amorphous SiO2 with 4.1 OH per nm², reaction O-H* + MoOCl4 → O-MoOCl3* + HCl at a full inhibitor layer of butylphosphonic acid (bound by BuPO3H2 + OH* → PC4H10O3* + H2O; 3.4 per nm²), 1.45 nm² cell, gas at 10 Pa; transition-state theory on rev-vdW-DF2//r²SCAN+rVV10 (remark: not checked against measurements; from a constrained structure, not a true saddle; one patch of a glass that a learned potential made; the slab has a lower form; the true top may be higher; with estimated vibrations); log10 of the rate constant of the reaction from the adsorbed state in s⁻¹ (400 °C): -9.3